Computed values

DFT-PBEsol run on tetragonal ThGeO4 [#88], (001) plane strained biaxially by +1.5%, remaining dimensions unchanged (remark: doubtful) finished: directionally averaged hole effective mass (harmonic mean) = 1.704 m_e
PBE+D3(BJ) run on 1T-HfS2 [P-3m1], -1.5% biaxial strain in the (0001) plane finished: mean atomic volume = 21.0 Å3/atom
DFT (LDA) run on SnSb2Te4, sheet finished: E_vac − E_CBM = 4.43 eV
DFT (LDA) run on orthorhombic GeZnO2 [#31] finished: calculated Eg^dir = 1.915 eV
PET-OMat-S (machine-learned potential) run on rhombohedral AgNiAsCl [#160], under biaxial strain of +0.8% in the (0001) plane finished: mean atomic volume = 18.7 Å3/atom
EAM (force field) run on Mg6AuCu [P4/mmm] finished: frequency of the lowest Γ-point optical mode (negative values denote imaginary frequencies) = 75.47 cm-1
DFT-PBEsol run on rhombohedral Pb3Ge3WO12 [#146], under biaxial strain of -2% in the (0001) plane finished: perpendicular strain ε⊥ along the (0001) normal = 1.621 %
RPBE run on monoclinic PtCoSi [#6], same cell size and shape as PtPdSi finished: N(E) within ~0.2 eV of EF = 0.649 states/eV per atom, spin polarization around the Fermi energy = -69.26 %, highest spin magnetic moment among all atomic sites = 1.670 μ_B
hybrid DFT (HSE06) run on orthorhombic HfGeSi2O8 [#35] finished: calculated energy band gap = 4.58 eV
DFT-PBEsol run on hexagonal CO2 [#180] (remark: doubtful) finished: directionally averaged hole effective mass (harmonic mean) = 1.636 m_e
DFT (LDA) run on trigonal Sn3S2Se4 [#164], 33% unlike-species pairs, P-3m1 ordering (remark: doubtful: it includes the strain energy of another functional's geometry) finished: E_f = -0.36 eV atom⁻¹
DFT (r2SCAN) run on pyrochlore Cd2Re2O7 finished: N(E) within ~0.4 eV of EF = 0.255 states/eV per atom, spin polarization around the Fermi energy = 67.77 %, highest spin magnetic moment among all atomic sites = 1.645 μ_B